InGaN2 (indium gallium nitride) (space group No. 8), -4.5% [001] uniaxial strain / GFN1-xTB (tight binding) / energy relative to the unstrained structure: 10.00 meV per atom / uniaxial stress σ (positive in tension): -4.566 GPa